Calculated properties

Crystal, Symmetry, Theory, Incompressibility [GPa]
La2ZnGe, Fm-3m, SevenNet-l3i5 (machine-learned potential), 58
ZnSnPAs, I212121, PET-MAD-S 1.6+D3(BJ) (machine-learned potential), 64
Lu2Ge2O7, C2/m, GGA-PBEsol, 137
ordered BeHg0.5Zn0.5Te2, Pmm2, PET-OMAD-S (machine-learned potential), 51
BaSrPb4Te6, C2/m, PET-OMat-S (machine-learned potential), 35
NaSnGaF6, P312, GGA-PBEsol, 59
SrCa2Se3, P-3m1, DFT-LDA, 55
Mo2TaW2N5, P3m1, MACE-MPA-0 (machine-learned potential), 416